Computed values

barium zirconium lead oxide (Ba₄Zr₃PbO₁₂) (Im-3m); r²SCAN (remark: without LO-TO splitting); ω_max(Γ): 761 cm-1
cadmium mercury magnesium telluride (CdHg₂MgTe₄) (I-4); MACE-MPA-0 (machine-learned potential) (remark: without LO-TO splitting); ω_max(Γ): 221 cm-1
KCo2As2 (I4/mmm); PET-OMat-S (machine-learned potential) (remark: without LO-TO splitting); ω_max(Γ): 303 cm-1
ordered Mg₀.₂₅Hg₀.₇₅Te (P-4m2); PBEsol (remark: without LO-TO splitting); ω_max(Γ): 256 cm-1
Zn₂SbTe (Amm2); PBEsol (remark: without LO-TO splitting); ω_max(Γ): 169 cm-1
V₃Zn intermetallic (Pm-3n); r²SCAN (remark: without LO-TO splitting); ω_max(Γ): 269 cm-1
SrCaSb (I4/mmm), at 8 GPa; MACE-MPA-0+D3(BJ) (machine-learned potential) (remark: without LO-TO splitting); ω_max(Γ): 257 cm-1
ordered Sc₀.₂₅Al₀.₇₅N (Amm2), +1% biaxial strain in the (010) plane; PBEsol (remark: without LO-TO splitting); ω_max(Γ): 710 cm-1
Y₂SiS (P4/mmm), on the lattice of Y2SiSe; HSEsol (remark: without LO-TO splitting); ω_max(Γ): 296 cm-1
lithium strontium gold oxide (LiSr₂AuO₄) (P4/mmm); r²SCAN (remark: without LO-TO splitting); ω_max(Γ): 629 cm-1
ordered MgS₀.₇₅Te₀.₂₅ (Cm); PET-OMat-S (machine-learned potential) (remark: without LO-TO splitting); ω_max(Γ): 332 cm-1
Mg₃AsCl₃ (Pm-3m); r²SCAN (remark: without LO-TO splitting); ω_max(Γ): 301 cm-1
MnGaGe (P4/nmm), -0.8% uniaxial strain along [100]; MACE-MPA-0 (machine-learned potential) (remark: without LO-TO splitting); ω_max(Γ): 213 cm-1
magnesium cadmium zinc sulfide (Mg₂Cd₄ZnS₇) (R3m); PBEsol (remark: without LO-TO splitting); ω_max(Γ): 390 cm-1
Fe3SnAl2 (P4/mmm); PET-OMat-S (machine-learned potential) (remark: without LO-TO splitting); ω_max(Γ): 314 cm-1
potassium sodium phosphide (KNa₂P) (Fm-3m); LDA (remark: without LO-TO splitting); ω_max(Γ): 175 cm-1
Ga2Al5As5Sb2 (R3m); PBEsol (remark: without LO-TO splitting); ω_max(Γ): 369 cm-1
cesium rubidium potassium arsenide (CsRb₃K₂As₂) (P3m1), at 1 GPa; r²SCAN (remark: without LO-TO splitting); ω_max(Γ): 141 cm-1
Ca₂Mg₂SiGe (Pmc2₁); PBEsol (remark: without LO-TO splitting); ω_max(Γ): 286 cm-1
Al2C3N6 (R-3c); HSE06 (remark: without LO-TO splitting); ω_max(Γ): 2353 cm-1
tin fluoride (SnF₂) (C2/m); r2SCAN+rVV10 (remark: without LO-TO splitting); ω_max(Γ): 397 cm-1
TaPt6Sn (P4/mmm); HISS (remark: without LO-TO splitting); ω_max(Γ): 182 cm-1
BaCuAlSi2 (I-4m2); SevenNet-l3i5 (machine-learned potential) (remark: without LO-TO splitting); ω_max(Γ): 303 cm-1
HgSn intermetallic (Pm-3m); PET-MAD-S 1.6 (machine-learned potential) (remark: without LO-TO splitting); ω_max(Γ): 72 cm-1